## the fourth transition state in the aqueous cleavage of the Si-O bond of Si(OSiH3)2(NH2)-OSiH3 (a cluster model of silicon oxynitride) by H3PO4, 3 further explicit waters, etchant at 1 mol/L, associative path; at this point: Si-O breaks
ωB97M-V/SMD//B3LYP-D4 results
Wiberg bond order (WBO) of the silicon–oxygen bond to the leaving group: 0.04
IAO atomic charge at the Si centre: 1.85 e
IAO-derived partial atomic charge on the O being displaced: -0.90 e

## the first transition state in the aqueous cleavage of the Si-O bond of Si(OSi(OH)3)(OH)2-OSi(OH)3 (a cluster model of SiO2) by HF2⁻, 3 further explicit waters, etchant at 1 mol/L, associative path; at this point: Si-F forms and H transfer
ωB97M-V/SMD//B3LYP-D4 results
Wiberg bond order (WBO) of the silicon–oxygen bond to the leaving group: 0.68
IAO atomic charge at the Si centre: 1.91 e
IAO-derived partial atomic charge on the O being displaced: -1.02 e
Wiberg bond order of the Si–F bond being formed: 0.28

## second intermediate in the aqueous cleavage of the Si-O bond of Si((CH2)3NH2)(OH)2-OSiH3 (a cluster model of a low-k film or a silane's monolayer) by HF with H3O⁺, 3 further explicit waters, etchant at 1 mol/L, its parts already together, associative path; at this point: adduct
ωB97M-V/SMD//B3LYP-D4 results
Wiberg bond order (WBO) of the silicon–oxygen bond to the leaving group: 0.27
IAO atomic charge at the Si centre: 1.84 e
IAO-derived partial atomic charge on the O being displaced: -0.85 e
Wiberg bond order of the new Si–F bond: 0.54

## second transition state in the aqueous cleavage of the Si-O bond of Si(OH)2F-OSiH3 (a cluster model of SiO2) by acid hydrolysis with H3O⁺, 2 further explicit waters, etchant at 1 mol/L, associative path; at this point: H transfer
ωB97M-V/SMD//B3LYP-D4 results
remark: the vibrations don't confirm a saddle
Wiberg bond order (WBO) of the silicon–oxygen bond to the leaving group: 0.39
IAO atomic charge at the Si centre: 1.96 e
IAO-derived partial atomic charge on the O being displaced: -0.85 e

## second reaction intermediate (IM2) in the aqueous-phase Si–O scission of the SiO2 model cluster SiF3-OSiH3 by NH3, 3 further explicit waters, etchant at 1 mol/L, associative path; at this point: adduct
ωB97M-V/SMD//B3LYP-D4 results
Wiberg bond order (WBO) of the silicon–oxygen bond to the leaving group: 0.59
IAO atomic charge at the Si centre: 1.94 e
IAO-derived partial atomic charge on the O being displaced: -1.00 e
Wiberg bond order of the new Si–N bond: 0.45

## reaction intermediate for Si–O bond cleavage by H2PO4⁻ in the SiO2 cluster model Si(OSiH3)(OH)2-OSiH3 in aqueous solution, 3 further explicit waters, etchant at 1 mol/L, associative path; at this point: adduct
ωB97M-V/SMD//B3LYP-D4 results
Wiberg bond order (WBO) of the silicon–oxygen bond to the leaving group: 0.66
IAO atomic charge at the Si centre: 1.86 e
IAO-derived partial atomic charge on the O being displaced: -1.02 e

## first transition state in the aqueous cleavage of the Si-O bond of Si(OH)2(O⁻)-OSiH3 (a cluster model of SiO2 in an alkali) by H3PO4, 3 further explicit waters, etchant at 1 mol/L, associative path; at this point: Si-O forms
ωB97M-V/SMD//B3LYP-D4 results
Wiberg bond order (WBO) of the silicon–oxygen bond to the leaving group: 0.62
IAO atomic charge at the Si centre: 1.88 e
IAO-derived partial atomic charge on the O being displaced: -1.04 e
Wiberg bond order of the Si–O bond being formed: 0.26

## second transition state in the aqueous cleavage of the Si-O bond of Si(OH)3-OSn(OH)3 (a cluster model of a silicate of Sn) by acid hydrolysis with H3O⁺, 3 further explicit waters, etchant at 1 mol/L, associative path; at this point: H transfer
ωB97M-V/SMD//B3LYP-D4 results
Wiberg bond order (WBO) of the silicon–oxygen bond to the leaving group: 0.55
IAO atomic charge at the Si centre: 1.89 e
IAO-derived partial atomic charge on the O being displaced: -0.83 e

## reaction intermediate for Si–O bond cleavage by H2PO4⁻ in the SiO2 cluster model Si(OSiH3)2F-OSiH3 in aqueous solution, 3 further explicit waters, etchant at 1 mol/L, associative path; at this point: adduct
ωB97M-V/SMD//B3LYP-D4 results
Wiberg bond order (WBO) of the silicon–oxygen bond to the leaving group: 0.65
IAO atomic charge at the Si centre: 1.90 e
IAO-derived partial atomic charge on the O being displaced: -0.99 e

## first TS in the Si-O bond-breaking reaction of H2F3⁻(aq) with the SiO2 model cluster Si(OSiH3)F2-OSiH3, 3 further explicit waters, etchant at 1 mol/L, associative path; at this point: Si-F forms and H transfer
ωB97M-V/SMD//B3LYP-D4 results
Wiberg bond order (WBO) of the silicon–oxygen bond to the leaving group: 0.76
IAO atomic charge at the Si centre: 2.03 e
IAO-derived partial atomic charge on the O being displaced: -1.01 e
Wiberg bond order of the Si–F bond being formed: 0.14

## first intermediate in the aqueous cleavage of the Si-O bond of Si(OSiH3)2(OH)-OSiH3 (a cluster model of SiO2) by water (helped by ethylenediamine), 3 further explicit waters, etchant at 1 mol/L, associative path; at this point: adduct
ωB97M-V/SMD//B3LYP-D4 results
Wiberg bond order (WBO) of the silicon–oxygen bond to the leaving group: 0.55
IAO atomic charge at the Si centre: 1.85 e
IAO-derived partial atomic charge on the O being displaced: -1.02 e

## first transition state in the aqueous cleavage of the Si-O bond of Si(OPO(OH)2)(OSiH3)2-OSiH3 (a cluster model of SiO2) by HF with H3O⁺, 3 further explicit waters, etchant at 1 mol/L, its parts already together, associative path; at this point: Si-F forms and H transfer
ωB97M-V/SMD//B3LYP-D4 results
Wiberg bond order (WBO) of the silicon–oxygen bond to the leaving group: 0.62
IAO atomic charge at the Si centre: 1.92 e
IAO-derived partial atomic charge on the O being displaced: -0.99 e
Wiberg bond order of the Si–F bond being formed: 0.18

## the first transition state in the aqueous cleavage of the Si-O bond of Si(OSiH3)2F-OSiH3 (a cluster model of SiO2) by water (helped by F⁻), 3 further explicit waters, etchant at 1 mol/L, associative path; at this point: Si-O forms
ωB97M-V/SMD//B3LYP-D4 results
Wiberg bond order (WBO) of the silicon–oxygen bond to the leaving group: 0.74
IAO atomic charge at the Si centre: 1.95 e
IAO-derived partial atomic charge on the O being displaced: -1.01 e
Wiberg bond order of the Si–O bond being formed: 0.20

## first transition state in the aqueous cleavage of the Si-O bond of SiF-O at a corner of the cube Si8O12, whose other corners bear H (a cluster model of SiO2) by H3PO4, 3 further explicit waters, etchant at 1 mol/L, associative path; at this point: Si-O forms
ωB97M-V/SMD//B3LYP-D4 results
Wiberg bond order (WBO) of the silicon–oxygen bond to the leaving group: 0.70
IAO atomic charge at the Si centre: 1.96 e
IAO-derived partial atomic charge on the O being displaced: -1.00 e
Wiberg bond order of the Si–O bond being formed: 0.26

## reaction intermediate for Si–O bond cleavage by OH⁻ in the SiO2 cluster model Si(OH)2F-OSi(OH)3 in aqueous solution, 3 further explicit waters, etchant at 1 mol/L, associative path; at this point: adduct
ωB97M-V/SMD//B3LYP-D4 results
Wiberg bond order (WBO) of the silicon–oxygen bond to the leaving group: 0.56
IAO atomic charge at the Si centre: 1.91 e
IAO-derived partial atomic charge on the O being displaced: -1.05 e

## first transition state in the aqueous cleavage of the Si-O bond of Si(OSiH3)(CH3)2-OSiH3 (a cluster model of a low-k organosilicate) by HF2⁻, 3 further explicit waters, etchant at 1 mol/L, associative path; at this point: Si-F forms
ωB97M-V/SMD//B3LYP-D4 results
Wiberg bond order (WBO) of the silicon–oxygen bond to the leaving group: 0.67
IAO atomic charge at the Si centre: 1.68 e
IAO-derived partial atomic charge on the O being displaced: -0.98 e
Wiberg bond order of the Si–F bond being formed: 0.19

## fourth transition state in the aqueous cleavage of the Si-O bond of Si(OH)F2-OH by F⁻, 3 further explicit waters, etchant at 1 mol/L, associative path; at this point: Si-O breaks
ωB97M-V/SMD//B3LYP-D4 results
Wiberg bond order (WBO) of the silicon–oxygen bond to the leaving group: 0.15
IAO atomic charge at the Si centre: 1.97 e
IAO-derived partial atomic charge on the O being displaced: -0.77 e

## second transition state in the aqueous cleavage of the Si-O bond of SiH2(OH)-OSiH3 (a cluster model of hydrogen silsesquioxane) by H3PO4, 3 further explicit waters, etchant at 1 mol/L, associative path; at this point: Si-O breaks and H transfer
ωB97M-V/SMD//B3LYP-D4 results
Wiberg bond order (WBO) of the silicon–oxygen bond to the leaving group: 0.42
IAO atomic charge at the Si centre: 1.33 e
IAO-derived partial atomic charge on the O being displaced: -0.94 e

## the second intermediate in the aqueous cleavage of the Si-O bond of SiF3-OSi(OH)3 (a cluster model of SiO2) by water (helped by H2SO4), 3 further explicit waters, etchant at 1 mol/L, its parts already together, associative path; at this point: adduct
ωB97M-V/SMD//B3LYP-D4 results
Wiberg bond order (WBO) of the silicon–oxygen bond to the leaving group: 0.67
IAO atomic charge at the Si centre: 2.01 e
IAO-derived partial atomic charge on the O being displaced: -1.02 e

## first transition state in the aqueous cleavage of the Si-O bond of SiF2-O in the ring SiF2O(SiH2O)3 (a cluster model of SiO2) by F⁻, 3 further explicit waters, etchant at 1 mol/L, associative path; at this point: Si-F forms
ωB97M-V/SMD//B3LYP-D4 results
Wiberg bond order (WBO) of the silicon–oxygen bond to the leaving group: 0.75
IAO atomic charge at the Si centre: 2.03 e
IAO-derived partial atomic charge on the O being displaced: -1.01 e
Wiberg bond order of the Si–F bond being formed: 0.13

## second transition state (TS2) on the pathway in which OH⁻ attacks Si(OH)2F-OSi(OH)3 (a cluster representing SiO2) in water and breaks its Si–O bond, 3 further explicit waters, etchant at 1 mol/L, associative path; at this point: Si-O breaks
ωB97M-V/SMD//B3LYP-D4 results
Wiberg bond order (WBO) of the silicon–oxygen bond to the leaving group: 0.21
IAO atomic charge at the Si centre: 1.94 e
IAO-derived partial atomic charge on the O being displaced: -1.07 e

## second intermediate in the aqueous cleavage of the Si-O bond of Si(OSiH3)3-OH (a cluster model of SiO2) by water, 3 further explicit waters, in pure water, associative path; at this point: adduct
ωB97M-V/SMD//B3LYP-D4 results
Wiberg bond order (WBO) of the silicon–oxygen bond to the leaving group: 0.67
IAO atomic charge at the Si centre: 1.86 e
IAO-derived partial atomic charge on the O being displaced: -0.87 e

## first intermediate in the aqueous cleavage of the Si-O bond of SiF3-OSiH3 (a cluster model of SiO2) by water (helped by F⁻), 3 further explicit waters, etchant at 1 mol/L, associative path; at this point: adduct
ωB97M-V/SMD//B3LYP-D4 results
Wiberg bond order (WBO) of the silicon–oxygen bond to the leaving group: 0.69
IAO atomic charge at the Si centre: 2.04 e
IAO-derived partial atomic charge on the O being displaced: -1.03 e

## the second transition state in the aqueous cleavage of the Si-O bond of Si(OSiH3)2(CH3)-OSiH3 (a cluster model of a low-k organosilicate) by water (helped by H2PO4⁻), 3 further explicit waters, etchant at 1 mol/L, associative path; at this point: H transfer
ωB97M-V/SMD//B3LYP-D4 results
Wiberg bond order (WBO) of the silicon–oxygen bond to the leaving group: 0.48
IAO atomic charge at the Si centre: 1.76 e
IAO-derived partial atomic charge on the O being displaced: -0.99 e

## second transition state in the aqueous cleavage of the Si-O bond of Si(OSiH3)2F-OSiH3 (a cluster model of SiO2) by HF with HCl, 3 further explicit waters, etchant at 1 mol/L, its parts already together, associative path; at this point: H transfer
ωB97M-V/SMD//B3LYP-D4 results
Wiberg bond order (WBO) of the silicon–oxygen bond to the leaving group: 0.46
IAO atomic charge at the Si centre: 1.96 e
IAO-derived partial atomic charge on the O being displaced: -0.91 e

## the second intermediate in the aqueous cleavage of the Si-O bond of Si(OH)3-OSiH3 (a cluster model of SiO2) by HF with H3O⁺, 3 further explicit waters, etchant at 1 mol/L, its parts already together, associative path; at this point: adduct
ωB97M-V/SMD//B3LYP-D4 results
Wiberg bond order (WBO) of the silicon–oxygen bond to the leaving group: 0.36
IAO atomic charge at the Si centre: 1.94 e
IAO-derived partial atomic charge on the O being displaced: -0.86 e
Wiberg bond order of the new Si–F bond: 0.54

## third transition state in the aqueous cleavage of the Si-O bond of SiF3-OH by water, 3 further explicit waters, in pure water, associative path; at this point: H transfer
ωB97M-V/SMD//B3LYP-D4 results
Wiberg bond order (WBO) of the silicon–oxygen bond to the leaving group: 0.61
IAO atomic charge at the Si centre: 2.02 e
IAO-derived partial atomic charge on the O being displaced: -0.79 e

## second transition state for Si–O bond cleavage in the SiO2 cluster model Si(OH)2F-OSiH3 by H3PO4 and H3O⁺ in aqueous solution, 3 further explicit waters, etchant at 1 mol/L, its parts already together, associative path; at this point: 2 H transfers
ωB97M-V/SMD//B3LYP-D4 results
Wiberg bond order (WBO) of the silicon–oxygen bond to the leaving group: 0.46
IAO atomic charge at the Si centre: 1.93 e
IAO-derived partial atomic charge on the O being displaced: -0.92 e

## the transition state in the aqueous cleavage of the Si-O bond of Si(CH3)2(OH)-OSi(OH)3 (a cluster model of a low-k organosilicate) by F⁻, 3 further explicit waters, etchant at 1 mol/L, direct path with no adduct; at this point: Si-F forms and Si-O breaks
ωB97M-V/SMD//B3LYP-D4 results
Wiberg bond order (WBO) of the silicon–oxygen bond to the leaving group: 0.49
IAO atomic charge at the Si centre: 1.70 e
IAO-derived partial atomic charge on the O being displaced: -0.99 e
Wiberg bond order of the Si–F bond being formed: 0.47

## third transition state in the aqueous cleavage of the Si-O bond of Si(OH)-O at a corner of the prism Si6O9, on the edge between its two triangles, whose other corners bear H (a cluster model of SiO2) by acid hydrolysis with H3O⁺, 3 further explicit waters, etchant at 1 mol/L, associative path; at this point: Si-O breaks and H transfer
ωB97M-V/SMD//B3LYP-D4 results
Wiberg bond order (WBO) of the silicon–oxygen bond to the leaving group: 0.21
IAO atomic charge at the Si centre: 1.92 e
IAO-derived partial atomic charge on the O being displaced: -0.86 e

## the intermediate in the aqueous cleavage of the Si-O bond of Si(CH3)(OH)2-OSi(OH)3 (a cluster model of a low-k organosilicate) by water, 3 further explicit waters, in pure water, associative path; at this point: adduct
ωB97M-V/SMD//B3LYP-D4 results
Wiberg bond order (WBO) of the silicon–oxygen bond to the leaving group: 0.47
IAO atomic charge at the Si centre: 1.78 e
IAO-derived partial atomic charge on the O being displaced: -1.02 e

## fifth intermediate in the aqueous cleavage of the Si-O bond of Si(NH2)3-OSiH3 (a cluster model of silicon oxynitride) by water (helped by H3PO4), 3 further explicit waters, etchant at 1 mol/L, associative path; at this point: adduct
ωB97M-V/SMD//B3LYP-D4 results
Wiberg bond order (WBO) of the silicon–oxygen bond to the leaving group: 0.59
IAO atomic charge at the Si centre: 1.77 e
IAO-derived partial atomic charge on the O being displaced: -1.04 e